First-principles data

We ran DFT (r2SCAN) on an In atom (bonded to 5 O; to 6 O without the defect; 2.79 Å from the defect) at an O vacancy holding one H (charge +1; as H on metal; the missing O was bonded to 2 In, 1 Ga and 1 Zn; nearest metals In at 2.0 Å, Zn at 2.2 Å, In at 2.8 Å, Ga at 3.3 Å and Ga at 3.5 Å) in amorphous InGaZnO4 cooled from the melt at 270 K/ps (remark: such values missed their lab check, which had only other elements; a learned potential made the glass; includes a lasting rearrangement of the glass) and found that its quadrupole coupling C_Q of ¹¹⁵In is -122 MHz and its field-gradient asymmetry η is 0.86.

We ran HSE06 on r²SCAN geometries on an In atom (neighbours O at 2.04, 2.07, 2.11, 2.17 and 2.56 Å; nearest metal Ga at 3.22 Å; 2.47 Å from the defect) at an O vacancy (charge +2; the missing O was bonded to 3 In; nearest metals In at 2.1 Å, In at 2.4 Å, In at 2.5 Å, Ga at 3.1 Å and Zn at 3.5 Å) in a-InGaZnO (In:Ga:Zn = 5:1:3) (remark: such values missed their lab check, which had only other elements; a learned potential made the glass) and found that its quadrupole coupling C_Q of ¹¹⁵In is 319 MHz and its field-gradient asymmetry η is 0.31.

When an In atom (bonded to 5 O at 2.05 to 2.26 Å) in a-InGaZnO (In:Ga:Zn = 1:1:2) (quenched structure 6, no defects) is calculated with r²SCAN with semicore states (remark: such values missed their lab check, which had only other elements; a learned potential made the glass), the quadrupole coupling C_Q of ¹¹⁵In is -202 MHz.

When an In atom (bonded to 6 O; 2.61 Å from the defect) at interstitial H (charge -1; as a hydroxyl; nearest metals In at 2.4 Å, In at 2.5 Å, In at 2.6 Å, Ga at 2.8 Å and In at 3.1 Å) in amorphous ternary oxide containing indium and gallium in a mole ratio of 2 to 1 is calculated with HSE06 on r²SCAN geometries (remark: such values missed their lab check, which had only other elements; a learned potential made the glass; the structure isn't a minimum in HSE06; it may ionize in a larger cell; metals trap two of the electrons, and in HSE06 such forms are almost never as stable as charge +1), the quadrupole coupling C_Q of ¹¹⁵In is 246 MHz.

We ran r²SCAN with semicore states on an In atom (bonded to 5 O at 2.09 to 2.22 Å) in a-InGaZnO (In:Ga:Zn = 4:1:1) (quenched structure 2, no defects) (remark: such values missed their lab check, which had only other elements; a learned potential made the glass) and found that its quadrupole coupling C_Q of ¹¹⁵In is 308 MHz.

When an In atom (bonded to 5 O at 2.06 to 2.19 Å) in amorphous In-Ga-Zn oxide (In:Ga:Zn = 2:1:1) (defect-free, quenched sample 7) is calculated with LAK on r²SCAN geometries (remark: such values missed their lab check, which had only other elements; a learned potential made the glass), the quadrupole coupling C_Q of ¹¹⁵In is 128 MHz.

When an In atom (bonded to 5 O; to 6 O without the defect; 2.55 Å from the defect) at an O vacancy (charge 0; the missing O was bonded to 1 In and 2 Ga; nearest metals Ga at 1.3 Å, Ga at 1.7 Å, In at 2.5 Å, Ga at 3.1 Å and Ga at 3.4 Å) in a-InGaZnO (In:Ga:Zn = 1:4:1) is calculated with LAK on r²SCAN geometries (remark: such values missed their lab check, which had only other elements; a learned potential made the glass), the quadrupole coupling C_Q of ¹¹⁵In is 265 MHz.

We ran DFT (r2SCAN) on an In atom (bonded to 5 O; 3.91 Å from the defect) at an O vacancy (charge 0; the missing O was bonded to 4 In; nearest metals In at 1.9 Å, In at 2.1 Å, In at 2.2 Å, In at 2.4 Å and Zn at 3.5 Å) in amorphous ternary oxide containing indium and zinc in a mole ratio of 1 to 1 (remark: such values missed their lab check, which had only other elements; a learned potential made the glass; it may ionize in a larger cell) and found that its quadrupole coupling C_Q of ¹¹⁵In is 203 MHz and its field-gradient asymmetry η is 0.22.

When an In atom (bonded to 5 O; 2.52 Å from the defect) at interstitial H (charge -1; as a hydroxyl; nearest metals Zn at 2.5 Å, In at 2.5 Å, Zn at 2.6 Å, Zn at 2.6 Å and In at 2.7 Å) in a-InGaZnO (In:Ga:Zn = 1:1:4) is calculated with LAK on r²SCAN geometries (remark: such values missed their lab check, which had only other elements; a learned potential made the glass; it may ionize in a larger cell; metals trap two of the electrons, and in HSE06 such forms are almost never as stable as charge +1; includes a lasting rearrangement of the glass), the quadrupole coupling C_Q of ¹¹⁵In is -87 MHz.

When an In atom (bonded to 6 O; 3.65 Å from the defect) at interstitial H (charge -1; as a hydroxyl; nearest metals In at 2.6 Å, In at 2.6 Å, Zn at 2.7 Å, Zn at 2.8 Å and Zn at 3.0 Å) in a-InGaZnO (In:Ga:Zn = 2:1:2) is calculated with LAK on r²SCAN geometries (remark: such values missed their lab check, which had only other elements; a learned potential made the glass; it may ionize in a larger cell; metals trap two of the electrons, and in HSE06 such forms are almost never as stable as charge +1; includes a lasting rearrangement of the glass; the sign means little, as η is near 1), the quadrupole coupling C_Q of ¹¹⁵In is -179 MHz.

When an In atom (bonded to 5 O; 3.08 Å from the defect) at an O vacancy (charge +2; the missing O was bonded to 3 In; nearest metals In at 1.7 Å, In at 2.3 Å, In at 2.4 Å, In at 3.1 Å and In at 3.3 Å) in a-InGaZnO (In:Ga:Zn = 10:1:1) is calculated with DFT (r2SCAN) (remark: such values missed their lab check, which had only other elements; a learned potential made the glass; includes a lasting rearrangement of the glass), the quadrupole coupling C_Q of ¹¹⁵In is 279 MHz and the field-gradient asymmetry η is 0.32.

When an In atom (bonded to 5 O at 2.13 to 2.20 Å) in amorphous ternary oxide containing indium and zinc in a mole ratio of 2 to 1 (quenched structure 1, no defects) is calculated with HSE06 on r²SCAN geometries (remark: such values missed their lab check, which had only other elements; a learned potential made the glass), the quadrupole coupling C_Q of ¹¹⁵In is 279 MHz.

When an In atom (with a share of the trapped electrons; neighbours O at 2.18, 2.19, 2.25, 2.26 and 2.63 Å; nearest metal In at 2.81 Å; 2.8 Å from the defect) at interstitial H (charge -1; as a hydroxyl; nearest metals In at 2.5 Å, Zn at 2.7 Å, In at 2.7 Å, In at 2.8 Å and In at 3.1 Å) in amorphous In-Ga-Zn oxide (In:Ga:Zn = 3:1:1) is calculated with DFT (r2SCAN) (remark: such values missed their lab check, which had only other elements; a learned potential made the glass; it may ionize in a larger cell; metals trap two of the electrons, and in HSE06 such forms are almost never as stable as charge +1; includes a lasting rearrangement of the glass; the sign means little, as η is near 1), the quadrupole coupling C_Q of ¹¹⁵In is 132 MHz and the field-gradient asymmetry η is 0.82.

When an In atom (bonded to 6 O; 2.88 Å from the defect) at an O vacancy holding two H (charge 0; as two H on metals; the missing O was bonded to 2 In and 2 Ga; nearest metals Ga at 2.1 Å, In at 2.1 Å, Ga at 2.2 Å, In at 2.5 Å and Ga at 3.3 Å) in amorphous ternary oxide containing indium and gallium in a mole ratio of 3 to 1 is calculated with DFT (r2SCAN) (remark: such values missed their lab check, which had only other elements; a learned potential made the glass; the sign means little, as η is near 1), the quadrupole coupling C_Q of ¹¹⁵In is -151 MHz and the field-gradient asymmetry η is 0.97.

When an In atom (bonded to 5 O; 2.97 Å from the defect) at interstitial H (charge +1; as a hydroxyl; nearest metals In at 2.6 Å, In at 2.7 Å, Ga at 2.9 Å, In at 3.0 Å and Ga at 3.1 Å) in a-InGaZnO (In:Ga:Zn = 3:1:2) is calculated with LAK on r²SCAN geometries (remark: such values missed their lab check, which had only other elements; a learned potential made the glass), the quadrupole coupling C_Q of ¹¹⁵In is -191 MHz.

We ran HSE06 on r²SCAN geometries on an In atom (bonded to 6 O; 2.43 Å from the defect) at an O vacancy (charge 0; the missing O was bonded to 1 In and 3 Ga; nearest metals Ga at 1.4 Å, Ga at 1.5 Å, Ga at 2.4 Å, In at 2.4 Å and Ga at 3.2 Å) in a-InGaZnO (In:Ga:Zn = 1:3:2) (remark: such values missed their lab check, which had only other elements; a learned potential made the glass) and found that its quadrupole coupling C_Q of ¹¹⁵In is -195 MHz.

We ran HSE06 on r²SCAN geometries on an In atom (bonded to 5 O; 3.30 Å from the defect) at interstitial H (charge -1; as H on metal; nearest metals Ga at 1.6 Å, In at 1.8 Å, Ga at 3.3 Å, In at 3.3 Å and In at 3.5 Å) in amorphous In-Ga oxide (In:Ga = 1:1) (remark: such values missed their lab check, which had only other elements; a learned potential made the glass; usually not the lowest form at this charge; includes a lasting rearrangement of the glass) and found that its quadrupole coupling C_Q of ¹¹⁵In is 366 MHz.

When an In atom (bonded to 6 O; 3.48 Å from the defect) at interstitial H (charge -1; as H on metal; nearest metals In at 1.8 Å, Ga at 2.2 Å, Ga at 2.7 Å, Zn at 3.1 Å and In at 3.1 Å) in a-InGaZnO (In:Ga:Zn = 1:2:1) is calculated with DFT (r2SCAN) (remark: such values missed their lab check, which had only other elements; a learned potential made the glass; usually not the lowest form at this charge), the quadrupole coupling C_Q of ¹¹⁵In is 99 MHz and the field-gradient asymmetry η is 0.10.

When an In atom (bonded to 5 O; 3.95 Å from the defect) at interstitial H (charge -1; as H on metal; nearest metals Zn at 1.8 Å, In at 1.8 Å, Ga at 2.5 Å, Ga at 3.1 Å and In at 3.2 Å) in a-InGaZnO (In:Ga:Zn = 2:2:1) is calculated with LAK on r²SCAN geometries (remark: such values missed their lab check, which had only other elements; a learned potential made the glass; usually not the lowest form at this charge), the quadrupole coupling C_Q of ¹¹⁵In is -237 MHz.

When an In atom (bonded to 5 O; 3.16 Å from the defect) at an O vacancy (charge 0; the missing O was bonded to 1 In, 1 Ga and 1 Zn; nearest metals Ga at 1.5 Å, Zn at 1.6 Å, In at 2.1 Å, In at 3.2 Å and In at 3.4 Å) in a-InGaZnO (In:Ga:Zn = 4:2:3) is calculated with HSE06 on r²SCAN geometries (remark: such values missed their lab check, which had only other elements; a learned potential made the glass; the sign means little, as η is near 1), the quadrupole coupling C_Q of ¹¹⁵In is 213 MHz.

When an In atom (bonded to 5 O; 2.90 Å from the defect) at interstitial H (charge -1; as H on metal; nearest metals Zn at 1.7 Å, Zn at 1.7 Å, Zn at 2.9 Å, In at 2.9 Å and Zn at 3.1 Å) in amorphous ternary oxide containing indium and zinc in a mole ratio of 1 to 3 is calculated with HSE06 on r²SCAN geometries (remark: such values missed their lab check, which had only other elements; a learned potential made the glass; usually not the lowest form at this charge), the quadrupole coupling C_Q of ¹¹⁵In is 321 MHz.